DFT results

Crystal & Symmetry & Method & Remark & ΔH_f [eV/atom] & experiment \\
\hline
tetragonal O3W & P4/ncc & r2SCAN & - & -2.3 & O3W (α): formation enthalpy = -842.9 kJ/mol (298 K) \\
AsBiF12Li2 & P-1 & vdW-DF & doubtful: it includes the strain energy of another functional's geometry & -2.3 & - \\
GaLi2Pb & P4/mmm & PBE & - & -0.2 & - \\
NiZn & R-3m & PBE & - & -0.1 & - \\